At the r²SCAN level, Zn2PtCa [Cmcm] shows a shear modulus of 22 GPa and a Young's modulus E of 58 GPa. At the vdW-DF-cx level, PbSbO2I [C2/m] shows a formation energy from the elements of -1.16 eV/atom. At the G0W0 with the Wannier-Mott model (from r²SCAN) level, RhVO4 [I41md] (remark: with the Wannier-Mott model standing in for that equation) shows a calculated optical energy gap from BSE on top of G0W0 of 0.66 eV. According to r²SCAN, LaBC2N2 [R-3m] has a crystal density of 3.17 g/cm^3, a formation energy ΔEcp relative to the most competing phases of 805 meV per atom and a cohesive energy (E_coh) of 6.06 eV/atom. According to r²SCAN+rVV10, AlLi2NaF6 [P-1] has a net magnetization of 0.00 Bohr magnetons per atom. At the r²SCAN level, V4C2N [P4122] (no spin) shows a formation energy from the elements of -0.81 eV/atom. According to r²SCAN+U+rVV10, MnCsI3 [P63/mmc] has a current spin polarization along the optimal direction of 0.0 %, a maximum altermagnetic spin splitting of 0.00 eV, an average altermagnetic spin splitting of 0.000 eV and an energy gain of the most stable altermagnetic configuration over the lowest non-altermagnetic one of -0.5 meV per magnetic atom. According to r²SCAN, BaPaUO6 [P4/nmm] has a crystal density of 7.25 g/cm^3, a formation energy ΔEcp relative to the most competing phases of 26 meV per atom and a cohesive energy (E_coh) of 7.08 eV/atom. At the r²SCAN+rVV10 level, VTiO3 [R-3] shows a formation energy from the elements of -3.04 eV/atom. At the r²SCAN+U level, dolomite-type YbCrB2O6 shows a site magnetic moment (max.) of 2.46 Bohr magnetons, a magnetisation μ0M of 0.23 T and a ferromagnetic stabilization energy relative to the lowest competing magnetic order of -14 meV per magnetic atom. At the r²SCAN level, KTcO(PO4) [Pna21] shows a crystal density of 3.68 g/cm^3, a formation energy ΔEcp relative to the most competing phases of -41 meV per atom and a cohesive energy (E_coh) of 5.28 eV/atom. At the r²SCAN+U+rVV10 level, SnMn2Br6 [Pnnm] shows a crystal density of 4.52 g/cm^3 and a formation energy ΔEcp relative to the most competing phases of 57 meV per atom.